Calculated properties

a film of NbAu2 on diamond(110) was studied in r²SCAN, where its specific interfacial energy equals 3.85 J m⁻².
Within r²SCAN, largely disordered AlHf on amorphous Al2O3 with 7 O/nm² between them (remark: a learned potential made the glass) is found to have a Φm,vac (separated metal slab) of 3.813 eV.
Within r2SCAN+rVV10 with HSE06 band edges, Fm-3m GdSb(100) on R-3m NaRhO2(10-14) (remark: this method failed a lab check: a barrier's change between two metals on one substrate; 4f levels left out) is found to have an electron Schottky barrier of 1.85 eV and a hole Schottky barrier of 1.39 eV.
Within r2SCAN+rVV10, FeAl6(100) [Cmcm] deposited on LaNi2(110) [Fd-3m] is found to have a work of separation of 3.18 J m⁻², a shortest interatomic distance across the interface of 2.28 angstrom and a work function difference (film minus the substrate) of 1.21 eV.
Within r2SCAN+rVV10 with HSE06 band edges, Pm-3m PrMg(110) on Pmn21 AgCd2GaS4(100) (remark: this method failed a lab check: a barrier's change between two metals on one substrate; 4f levels left out) is found to have an electron Schottky barrier of 0.06 eV and a hole Schottky barrier of 2.17 eV.
β-In0.25Ga1.75O3/β-AlIn0.5Ga0.5O3 on β-In0.25Ga1.75O3(001) was studied in a dielectric-dependent hybrid + SOC (remark: this method failed a lab check: barrier for holes), where its VBM of the first layer relative to the second layer equals 0.057 eV.
Within r2SCAN+rVV10, YOF(0001) covered by Cu(111) (remark: this method failed a lab check: a work of adhesion's change between two substrates) is found to have a work of separation of 0.48 J m⁻², a Wad (capped at 2γ_metal) of 0.48 J m⁻² and an angle of contact of 138 °.
Within r²SCAN, a film of VSi2 on 3C-SiC(001) is found to have a specific interfacial energy of 2.93 J m⁻².
Within r2SCAN with HSE06 band edges, a film of LaSi on β-Ga2O3(100) (remark: this method failed its lab check) is found to have an electron Schottky barrier of -0.10 eV and a hole Schottky barrier of 4.29 eV.
MgPdF6(01-12) [R-3] deposited on RuAl2(001) [Fddd] was studied in r2SCAN+rVV10, where its work of separation equals 4.82 J m⁻², its shortest interatomic distance across the interface equals 1.70 angstrom and its interface dipole Δ equals 3.49 eV.
Within r2SCAN+rVV10 with HSE06 band edges, the InGaSb2(001) [P-4m2] [zincblende (100)]/BaTiO3(100) [P4mm] heterointerface is found to have a VBM of the film relative to the substrate of 3.55 eV and a CBM of the film relative to the substrate of 0.38 eV.
Within r2SCAN+rVV10, the Sn(101)/single-layer HfSe2 contact is found to have a rigid work of separation of 0.389 J m⁻², a vertical separation dz at the interface of 3.093 angstrom, a contact work function of 4.169 eV and a ΔE_vac on adding the sheet of 0.759 eV.
amorphous La0.8Sc0.2O1.5 on GaN was studied in dielectric-dependent PBE0 (remark: a learned potential made the glass), where its calculated gate dielectric bandgap equals 5.325 eV.
Ga2AsSb covered by a-Zr0.8Hf0.2O2 was studied in r2SCAN with hybrid band edges (remark: a learned potential made the glass; this method failed its lab check), where its conduction band discontinuity (barrier for electrons) equals 1.904 eV and its valence band discontinuity (barrier for holes) equals 3.216 eV.
Within r2SCAN+rVV10, BiTeBr/MoTe2 bilayer (remark: unreliable, as it has next to no gap) is found to have an interface binding energy of 12.75 meV/Å^2, an interfacial distance of 3.635 angstrom and an interface dipole Δ of 0.093 eV.
Within a dielectric-dependent hybrid + SOC, the SrTiO3/PbZr0.5Sn0.5O3 interface, strained to KTaO3 (001) (remark: this method failed a lab check: barrier for electrons) is found to have a CBM of the second layer relative to the first layer of 0.089 eV.